First-principles data

- skutterudite iridium triantimonide, lead substitutional on antimony, 1 in 24: AM05 computed E_gap (HOMO-LUMO) 0.000 eV
- As12 Ga9 Ge1 In2 in Cm, #8, close pair: revPBE+D3(BJ) computed E_gap (HOMO-LUMO) 0.000 eV
- In3GaN4 in P3m1: revPBE+D3(BJ) computed E_gap (HOMO-LUMO) 0.000 eV
- Ge3 N8 Si3 in P-6, #174, carbon substitutional on nitrogen (next to 3 Ge), 1 in 16: DFT-HSE06 computed E_gap (HOMO-LUMO) 1.865 eV, net magnetic moment of the simulation cell (spin only) 1 Bohr magnetons, maximum site-projected spin moment 0.410 Bohr magnetons
- Mo3 S8 W1 in Pmm2, #25, neutral vacant sulfur site (site 2 of 4), 24-atom cell: DFT-PBEsol computed E_gap (HOMO-LUMO) 0.177 eV
- PbSi3C4 in P3m1, Fe substituting for Si (site 3 of 3), 1 in 12: PBE0 (remark: doubtful: the moment doesn't fit the electron count, so bands are partly filled on this k-mesh) computed E_gap (HOMO-LUMO) 0.000 eV, net magnetic moment of the simulation cell (spin only) 2.5 Bohr magnetons, maximum site-projected spin moment 2.367 Bohr magnetons
- Ge3 Si7 in R3m, #160, neutral copper interstitial defect, 30-atom cell: DFT-PBE computed E_gap (HOMO-LUMO) 0.000 eV
- Ge3 Si5 in Amm2, #38, neutral vacant silicon site (next to 4 Si), under +4.5% of biaxial strain in the (001) plane, 32-atom cell: DFT (LDA) computed E_gap (HOMO-LUMO) 0.000 eV
- wurtzite SiGe in P6_3mc, #186, arsenic substitutional on germanium, 25% As: DFT (LDA) computed E_gap (HOMO-LUMO) 0.000 eV
- Al1 In3 N1 P3 in Amm2, #38: DFT (LDA) computed E_gap (HOMO-LUMO) 0.022 eV
- indium nitride, carbon substitutional on nitrogen, under -1.5% of biaxial strain in the (0001) plane, 25% C: DFT-PBE computed E_gap (HOMO-LUMO) 0.000 eV
- Ge9 Si2 Sn1 in P3m1, #156, antimony substitutional on tin, 1 in 4: DFT-PBEsol computed E_gap (HOMO-LUMO) 0.000 eV
- In2 P1 Sb1 in P-4m2, #115, neutral phosphorus-on-indium antisite defect (next to 4 P), 32-atom cell: DFT (LDA) computed E_gap (HOMO-LUMO) 0.000 eV
- Mo2 S3 Te1 in P3m1, #156, rhenium substitutional on molybdenum (next to 6 S), 1 in 8: PW91 computed E_gap (HOMO-LUMO) 0.000 eV
- S4 Sn1 Ti1 in P-3m1, #164, arsenic substitutional on sulfur (next to 3 Ti), 25% As: LDA (VWN) computed E_gap (HOMO-LUMO) 0.000 eV
- Bi4 Se1 Te2 in R-3m, #166: PBE+D4 (remark: doubtful: the k-points may have missed a band edge, or a crossing of bands) computed E_gap (HOMO-LUMO) 0.142 eV